Q: What does DFT-PBEsol give for KSrCO3F in #187?
A: The static dielectric constant is 13.2.

Q: What does r2SCAN+rVV10 give for ordered SnS0.5Se0.5 in #31?
A: The average electron effective mass is 0.24 m_0.

Task: estimate the GW (G₀W₀@LDA) result for WMoSeSTe2 in #156 (+1.6% [11-20] uniaxial strain) (remark: doubtful).
Answer: theoretical E_gap 0.85 eV

Task: estimate the PET-MAD-S 1.6 (machine-learned potential) result for ordered Au3Sn0.5Ge0.5 in #25 ((001)-plane biaxial strain: -0.8%) (remark: doubtful: it relaxed to a cell whose proportions differ from the given one's by over 8%).
Answer: volume 18.4 A^3/atom

Q: What does DFT-PBEsol give for CdHgS2 in R3m?
A: The enthalpy of formation is -0.40 eV per atom.

Q: What does DFT-PBE give for a sheet of WSn2S6 (remark: doubtful)?
A: The DOS within ~0.2 eV of E_F is 0.402 states/eV per atom.

Task: estimate the DFT-PBE result for PdNi3GeSi3 in #6 (-1% [010] uniaxial strain).
Answer: DOS within ~0.2 eV of E_F 0.337 states/eV per atom, strain-induced change in total energy 0.242 meV atom⁻¹ and uniaxial stress (tension positive) -0.643 GPa

Q: What does DFT-r2SCAN give for ordered Ge0.3125Si0.6875 in #6?
A: The direction-averaged hole mass m_h (harmonic mean) is 0.174 m_0.

Q: What does SCAN give for CaZrIn3Sn3 in P4mm?
A: The theoretical E_gap is 0.00 eV.

Q: What does DFT-PBE give for Fe5Co3Pt2 in R-3m?
A: The volume is 12.7 A^3/atom.

Task: estimate the DFT (LDA) result for SiPCl in #46.
Answer: theoretical E_g^dir 1.503 eV

Task: estimate the MACE-MPA-0 (machine-learned potential) result for Ni2Cu3 in C2/m.
Answer: volume 11.5 A^3/atom

Q: What does rigid-ion Morse (force field) give for CaAl2ZrO6 in #123?
A: The softest optical mode frequency at q = 0 (negative if unstable) is -133.0 cm^-1.

Q: What does PBE0@PBE give for collinsite (Ca2MgH4P2O10) ((001)-plane biaxial strain: -1%)?
A: The theoretical E_gap is 8.38 eV.

Q: What does DFT-PBE give for ZrSn2N4 in #6?
A: The density is 5.294 g/cc, the mean NN distance is 2.058 angstrom, the a is 8.758 angstrom, the lattice parameter b is 3.492 angstrom, the c-axis length is 8.895 angstrom and the β (conventional cell) is 117.5 degrees.

Task: estimate the DFT-r2SCAN result for NiZnO2 in P-4m2 (remark: not the ground state).
Answer: DOS within ~0.4 eV of E_F 0.625 states/eV per atom and highest spin moment of any atom 1.379 Bohr magnetons